DFT results

Crystal & Space group & Case & Method & Remark & Result \\
\hline
gaseous Ti(OMe)4(NMe3) & - & - & PBE0-D3(BJ) & - & shortest Ti-O distance (centre to ligand) 1.821 Å; longest Ti-O distance (centre to ligand) 1.831 Å; Ti-N distance (centre to ligand) 2.377 Å; intrinsic atomic orbital charge on the central Ti 1.53 e; Bader charge on the central Ti 2.33 e \\
clean, distorted cubic TaN(100) surface & - & surface Ta atom (bonded to 5 N, and to O of the adsorbate; 0.6 Å below the adsorbate-free surface's top heavy atom) beside intact adsorbed MeOH, areal coverage of 0.65 per square nanometer & r²SCAN+rVV10 & the thin slab distorts; the surface is metastable, as it has a lower form & shortest bond length Ta-N 2.21 Å; longest bond length Ta-N 2.29 Å; bond length Ta-O (to the adsorbate) 2.23 Å \\
the gas-phase dissociative ionization e⁻ + PtF6 → PtF5 + F⁺ + 2 e⁻ & - & - & B2GP-PLYP-D3(BJ)//ωB97X-D3(BJ) & not checked against measurements & thermochemical threshold energy at 0 K 19.60 eV \\
a shorted capacitor of polar (Pca21) HfO2 (001) between N-ended ZrN(111) electrodes & - & 8 cation planes thick, rock-salt ZrN strained to fit the film, abrupt single-domain model, polarization counted from cubic fluorite & PBEsol on r²SCAN+rVV10 geometries & the same calculation in HSE06 missed its lab check; the electrode is strained by up to 6.9%; an electrode reconstructed & electron barrier (interface that the polarization points away from) 2.34 eV; electron barrier (interface that the polarization points toward) 3.46 eV; hole barrier (interface that the polarization points away from) 2.12 eV; hole barrier (interface that the polarization points toward) 1.00 eV \\
TaCl5 + CH3OH → Ta(CH3O)Cl4 + HCl (gas-phase protonolysis) & - & - & PW6B95-D3(BJ)//ωB97X-D3(BJ) & the same calculation in ωB97M-V missed its lab check on activation energies & activation enthalpy at 298 K (from separated reactants, singlet path) -7.9 kJ/mol \\
gas-phase reaction Al(CH3)3 + Si(NH2)(OSiH3)3 → Al(NHSi(OSiH3)3)(CH3)2 + CH4 & - & second reactant: a molecular model of an amino group on oxide; surface modeled: silicon oxynitride & PBE0-D3(BJ)//ωB97X-D3(BJ) & not checked against measurements; the new group bends back onto the metal, which a surface may not allow & reaction enthalpy at 298 K -119.1 kJ/mol \\
sinoite (disilicon dinitride oxide) & - & P replacing Si (P(Si)), charge -2, spin 1/2, about C1 symmetry, nucleus: N with 2 Si at 1.72 Å and 1 P at 1.76 Å, 1.76 Å from the atom with the most spin & DD-PBE0 on HSE06 geometries & this charge is never the stable one & isotropic ¹⁴N hyperfine coupling a 1.65 MHz; axial ¹⁴N hyperfine coupling b (A∥ = a + 2b) 2.67 MHz; quadrupole coupling eQVzz/h of ¹⁴N -2.77 MHz; net spin on the atom (in its Voronoi cell) 0.060 electrons \\
elementary step OSiO* + * → SiO* + O* on Ir(211) & - & - & r²SCAN+rVV10//rev-vdW-DF2 & not checked against measurements & reaction energy (each species adsorbed separately) -0.11 eV \\
hydroxylated wz-ZnO(0001) (5.6 μ-OH nm⁻²) & - & O atom (in C2H5O3Zn; bonded to O and C) of the adsorbed product of the step O-ZnEt* + O3 → O-Zn(CH2CH2-OOOH)* (earlier: ZnEt2 binds at O-H and loses Et as C2H6), areal coverage of 0.92 per square nanometer & PBEsol ΔSCF on r²SCAN+rVV10 geometries & its lab check passed, but had no case like this; the slab has an unscreened polarization field; the slab's own field lowers the top's lines by roughly 0.2 eV against the substrate's; the product may have lower forms; less sure, as electrons probably drifted into a level that the hole pulls down & core-level O 1s binding energy (from the vacuum level of the adsorbate-free surface, calibrated to one measured line) 537.12 eV; core-level O 1s binding-energy shift (relative to the substrate's own line) 3.60 eV \\
zinc-blende AlP & F-43m & vacancy on P's site, charge +3, no free-carrier scattering, 1e20 defects/cm³ & HSE06 (partly with r²SCAN force constants) + T-matrix and Boltzmann transport & the same calculation in r2SCAN missed its lab check on dopants that give free carriers; the defect's scattering is probably a little low; a lower structure may have been missed; this charge state may not be the stable one & lattice thermal conductivity at 200 K 48.9 W/(m K); lattice thermal conductivity at 400 K 29.8 W/(m K); lattice thermal conductivity at 600 K 22.4 W/(m K) \\
interstitial H near the interface of pseudomorphic Si0.75Ge0.25 on Si(001) & - & 1.3 Å into the Si0.75Ge0.25 from interface 1, bonded to 2 Si at charge +1, bonded to 1 Si at charge -1 & TASK & one site in one model; shallow levels aren't counted; its depth differs with its charge & stable charge with the Fermi level at the VBM of Si0.75Ge0.25 1 e; stable charge with the Fermi level at the CBM of Si0.75Ge0.25 -1 e \\
surface obtained from hydroxylated MgO(111) (13.1 bridging OH per nm²) by 9.8 OH-to-Cl substitutions per nm² & - & reaction OH(surface) + HCl(g) → Cl(surface) + H2O(g), 0.92 nm^2 surface supercell & r²SCAN+rVV10 & not checked against measurements; a rebuilt layer, which a real surface needn't reach; this coverage is unstable against its neighbours, or a lower structure was missed & mean reaction energy (from zero up to this coverage) 0.41 eV; mean reaction energy (from 6.6 per nm² up to this coverage) 0.88 eV \\
reaction RuO(dmbd)* → Ru(dmbd)* + O* on Ru(10-15) & - & dmbd: 2,3-dimethylbutadiene & harmonic transition-state theory on optB88-vdW//rev-vdW-DF2 & the same calculation in rev-vdW-DF2 missed its lab check on barriers; the barrier may be too low, as DFT didn't follow the whole path & log10 of the forward rate constant in s⁻¹ (200 °C) 9.1; log10 of the forward rate constant in s⁻¹ (300 °C) 9.8; log10 of the forward rate constant in s⁻¹ (400 °C) 10.3; log10 of the backward rate constant in s⁻¹ (300 °C, per site at unit coverages) 5.6 \\
methylated a-SiO2 (SiOCH model) with 2.8 Si-CH3 and 1.4 OH per nm² & - & reaction O-H* + B2H6 → O-BH2* + BH3* + H2 (with further changes of bonds), simulation cell cross-section 1.45 nm² & optB88-vdW//r²SCAN+rVV10 & not checked against measurements; one patch of a glass that a learned potential made; other bonds change too; the slab may have a lower form & reaction energy (from the separated reactants to the adsorbed products) -0.17 eV; reaction energy (from the separated reactants to the separated products) 0.08 eV; desorption energy of the gaseous product 0.24 eV \\
aqueous half-reaction [MoO3Cl]⁻ + 2 H2O + H⁺ + e⁻ ⇌ [MoOCl(OH)3(H2O)]⁻ & - & - & r²SCAN-D4/SMD//B3LYP-D4 with 12 explicit outer waters & the method's mean absolute error on like measurements is 0.30 V & standard reduction potential vs SHE -0.07 V \\
V_O in a-In-Ga-Zn-O (In:Ga:Zn = 3:1:1) & - & site-averaged value & HSE06 & a learned potential made the glass; not checked against measurements & lowest single-hop barrier (charge +2, the vacancy moves) 0.57 eV \\
reaction Ni(Cp)* → Ni* + (Cp)* on Al/Ni-terminated NiAl(110) & - & - & harmonic transition-state theory on rev-vdW-DF2 & this method missed its lab check on barriers & log10 of the forward rate constant in s⁻¹ (200 °C) -5.3; log10 of the forward rate constant in s⁻¹ (300 °C) -2.1; log10 of the forward rate constant in s⁻¹ (400 °C) 0.1; log10 of the backward rate constant in s⁻¹ (300 °C, per site at unit coverages) 10.1 \\
gas-phase elimination of an atomic oxygen anion from BOF2⁻ to leave BF2 & - & - & ωB97M-V//ωB97X-D3(BJ) & not checked against measurements & dissociation energy at 0 K 7.98 eV \\
isolated neutral N–La diatomic system & - & lowest electronic state found, positive when La carries the partial positive charge & scalar-relativistic r²SCAN & - & dipole moment (0.2 Å apart) 2.86 D; dipole moment (0.25 Å apart) 5.33 D; dipole moment (0.3 Å apart) 4.55 D; dipole moment (0.35 Å apart) 3.33 D; dipole moment (0.4 Å apart) -0.10 D; dipole moment (0.45 Å apart) 0.87 D \\
an isolated pair of neutral Sb and Lu atoms & - & lowest electronic state found, classical scattering by the repulsive part of the potential, by centre-of-mass energy & scalar-relativistic r²SCAN & not checked against measurements & momentum-transfer cross section (at 100 eV) 5.58 Å²; momentum-transfer cross section (at 300 eV) 3.57 Å²; momentum-transfer cross section (at 1000 eV) 2.03 Å²; momentum-transfer cross section (at 3000 eV) 1.14 Å² \\
diamond cubic elemental silicon & - & interstitial Ta atom (Ta(i)), charge +1, spin 1, about C3v symmetry, nucleus: Ta with 10 Si at 2.44 to 2.81 Å, part of the defect and with the most spin & r²SCAN on HSE06 geometries & transition-metal guests' couplings missed their lab check; the ground state is unsure; sensitive to the k-mesh; the orbital term is left out, and may be large; the isotropic part lacks core polarization; in a test radical the isotropic part was over 25% off the all-electron value & axial ¹⁸¹Ta hyperfine coupling b (A∥ = a + 2b) -8.26 MHz \\
amorphous oxide with a metal composition of In:Ga:Zn = 2:1:2 & - & O atom (bonded to 1 In, 1 Ga and 2 Zn; 3.93 Å from the defect) at interstitial H (charge -1; as a hydroxyl; nearest metals Zn at 2.4 Å, In at 2.5 Å, Zn at 2.7 Å, Zn at 2.7 Å and In at 2.9 Å) & LAK on r²SCAN geometries & such values missed their lab check; a learned potential made the glass; metals trap two of the electrons, and in HSE06 such forms are almost never as stable as charge +1; includes a lasting rearrangement of the glass & quadrupole coupling C_Q of ¹⁷O 1.16 MHz \\
InGaZnO4 (amorphous, low density, 4.75 g/cm³) & - & O atom (bonded to 1 In, 1 Ga and 1 Zn; 3.86 Å from the defect) at an O vacancy (charge +2; the missing O was bonded to 1 In, 1 Ga and 1 Zn; nearest metals Zn at 2.3 Å, In at 3.3 Å, Ga at 3.3 Å and In at 3.6 Å) & r2SCAN & such values missed their lab check; a learned potential made the glass & quadrupole coupling C_Q of ¹⁷O -6.21 MHz; field-gradient asymmetry η 0.36 \\
Y5S7 & C2/m & r2SCAN-relaxed structure, b < c < a & r2SCAN & - & mean Fermi velocity 6.03 ×10⁵ m/s \\
TaC (tantalum(IV) carbide) & Fm-3m & interstitial N atom (N(i)), most stable position, N coordination: 1 C, N source: N2(g) & RPBE on rescaled r²SCAN geometries & not checked against measurements & solution energy (without zero-point energy) 4.27 eV; solution energy (with zero-point energy from r2SCAN) 4.34 eV \\
non-crystalline SiOₓ of composition x = 1.5 (Si44O66 cell) & - & reaction Si-O + HF → Si-F + H-O of one molecule with one Si-O bond, single 1.66 Å Si-O bond singled out for a low TS, attacked Si center bearing 3 O and 1 Si, outgoing O attached to 2 Si with its other bond 121° from the one that breaks & r²SCAN+rVV10 & not checked against measurements; the glass is a bond-switching model & energy of the molecule beside the bond before it reacts (relative to the free gas and the empty glass) -0.54 eV \\
rock salt GaN with Zn on 4.17% of the cation sites and Hf on 4.17% of the cation sites & - & stress-free, one quasi-random Ga44Zn2Hf2N48 cell & r²SCAN+rVV10 & - & effective coordination number of N 5.9; mean bond length of N 2.114 Å \\
isolated neutral Ge–Nb diatomic system & - & lowest electronic state found, positive when Nb carries the partial positive charge & scalar-relativistic r²SCAN & - & dipole moment (0.3 Å apart) -2.08 D; dipole moment (0.35 Å apart) -2.61 D; dipole moment (0.4 Å apart) 2.11 D; dipole moment (0.45 Å apart) -0.45 D; dipole moment (0.5 Å apart) 2.36 D; dipole moment (0.6 Å apart) 3.28 D \\
B2H6 adsorbed on the clean Si-Co-Si-terminated CoSi2(111) surface & - & coverage 0.91 per nm², reacted: split into B2H5 (on Co and Si) and H (on Co), 1 B-H bond opened & vdW-DF2 & not checked against measurements; other products may be lower & reactive adsorption energy from the gas (negative if exothermic) 0.10 eV \\
free-standing brookite TiO2(100) slab with 6 cation layers & - & +2% biaxially strained bare slab, indexed to a 9.2 × 5.4 × 5.1 Å cell & HSE06 on r²SCAN+rVV10 geometries & not checked against measurements; the k-mesh can miss a band edge & ionisation energy (mean of both faces) 8.89 eV; electron affinity (mean of both faces) 5.05 eV; theoretical band gap (counting any surface states) 3.8 eV \\
orthorhombic Hf0.5Zr0.5O2(100) on amorphous SiO2 & - & O atom (bonded to 2 Zr at 2.02 to 2.23 Å and 1 Hf at 2.11 Å; 3.0 Å from the defect's centre; 1.8 Å into the orthorhombic Hf0.5Zr0.5O2 from the interface) at an O vacancy (charge 0; 0.3 Å into the orthorhombic Hf0.5Zr0.5O2 from the interface) in a stack & HSE06 & one small model of the interface; the alloy is an ordered stand-in & intrinsic-atomic-orbital (IAO) charge of O (ground state) -0.79 e \\
bilayer of GaSe-type Ga2SSe (Se-Ga-Ga-S from the bottom) on H-MoTe2 in AbA BccB stacking & - & stacking order: bottom → top, anions: uppercase, in-plane lattices: strained to match & HSE06 on r²SCAN+rVV10 geometries & not checked against measurements & theoretical band gap 1.3 eV \\